Calculated properties

isolated Co⁰–Zr⁰ atom pair, lowest-lying state found, central collision (b = 0), energy in the centre-of-mass frame by scalar-relativistic Hartree-Fock (remark: not checked against measurements) -> r_min(E = 10 eV) 1.586 Å, r_min(E = 30 eV) 1.263 Å, r_min(E = 100 eV) 1.005 Å, r_min(E = 300 eV) 0.798 Å, r_min(E = 1000 eV) 0.596 Å, r_min(E = 3000 eV) 0.4147 Å
4H-SiC(0001) with all other sites capped by H, reaction B(CH3)3(g) → B(CH3)2* + CH3* (dissociative adsorption) at two neighbouring top atoms (bare Si and bare Si), 0.98 nm² surface cell by r²SCAN+rVV10 -> interatomic distance of the newly created B-Si bond in the reaction product 2.10 Å, interatomic distance of the newly created C-Si bond in the reaction product 1.88 Å
silicon (Si) (Fd-3m, cubic), decohesion at a (111) layer of germanium atoms substituting for silicon, Ge at the cleaved surface after relaxation, Ge areal density 1.95 nm⁻², i.e. 1 per 4 in-plane primitive cells, uncharged cell, interlayer spacing 2.36 Å at the cut by r2SCAN (remark: may depend on the slab's thickness; may be a surface state) -> ionization energy from the highest occupied level of the Ge-containing surface 4.98 eV
gas-phase ion-pair formation e⁻ + AlMe2(GeH3) → AlMe(GeH3)⁺ + CH3⁻ + e⁻ by r²SCAN-D4//ωB97X-D3(BJ) (remark: not checked against measurements) -> thermodynamic threshold (T = 0 K) 9.68 eV